First-principles data

Task: estimate the DFT (PBEsol) result for a (0001)-oriented surface of rhombohedral ScInO3 (scandium indium oxide) (#148) (14.4 Å film).
Answer: electron affinity χ 3.3 eV

Q: What does DFT (PBEsol) give for the (100) surface of SiGe (Iba2) (6.8 Å film, hydrogen-capped)?
A: The electron affinity χ is 3.7 eV.

Task: estimate the DFT (PBE) result for a sheet of SnPtS4.
Answer: electron affinity χ 4.8 eV

Task: estimate the PBE0@PBE result for a (0001)-oriented surface of rhombohedral GaAlO3 (gallium aluminum oxide) (#148) (8.9 Å film).
Answer: electron affinity χ 2.2 eV

Q: What does rev-vdW-DF2 give for an atomically thin sheet of monoclinic PdPtS2Se2 (#7) (1 layer) (remark: doubtful)?
A: The electron affinity χ is 4.5 eV.

Task: estimate the DFT (PBE) result for a (110)-oriented surface of chalcopyrite copper indium diselenide (#122) (8.2 Å film).
Answer: electron affinity χ 4.3 eV
When CuInSe2 (chalcopyrite, I-42d) is measured, the electron affinity is 4.6 eV (300 K).

Q: What does DFT (PBEsol) give for a (111)-oriented surface of cuprite copper(I) oxide (10.0 Å film)?
A: The electron affinity χ is 4.6 eV.
As measured, Cu2O (cuprite, Pn-3m) has an electron affinity of 3.1 eV (300 K, approximate).

Task: estimate the HSE06 hybrid DFT result for the (010) surface of Ge2STe (Cm) (12.1 Å film).
Answer: electron affinity χ 3.9 eV

Task: estimate the DFT (PBE) result for a (0001)-oriented surface of trigonal SnO2 (stannic oxide) (#152) (6.3 Å film).
Answer: electron affinity χ 6.7 eV
Experimentally, SnO2 (P42/mnm) has an electron affinity of 4.8 eV.

Q: What does optB88-vdW give for an atomically thin sheet of rhombohedral BiGeSbTe4 (#160) (2 layers) (remark: doubtful)?
A: The electron affinity χ is 5.3 eV.

Q: What does r2SCAN+D3(BJ)-ATM give for an atomically thin sheet of Al2H2O3S (remark: doubtful)?
A: The electron affinity χ is 0.8 eV.

Q: What does HSEsol give for a (11-20)-oriented surface of trigonal AsGaInP (#156) (4.1 Å film)?
A: The electron affinity χ is 3.6 eV.

Task: estimate the r2SCAN meta-GGA result for a (11-20)-oriented surface of rhombohedral InGaZnO4 (IGZO) (#160) (5.0 Å film) (remark: doubtful: the cell's symmetry or starting geometry may have kept it from a lower structure).
Answer: electron affinity χ 4.4 eV

Q: What does rev-vdW-DF2 give for a sheet of SnGeSb4Te8 (P2/m) (2 layers)?
A: The electron affinity χ is 4.4 eV.

Q: What does r2SCAN meta-GGA give for a (010)-oriented surface of monoclinic Na2ZnHfO4 (sodium zinc hafnium oxide) (#12) (6.3 Å film)?
A: The electron affinity χ is 2.3 eV.

Q: What does DFT (PBEsol) give for a (11-20)-oriented surface of rhombohedral Al2CS (#160) (8.6 Å film)?
A: The electron affinity χ is 4.1 eV.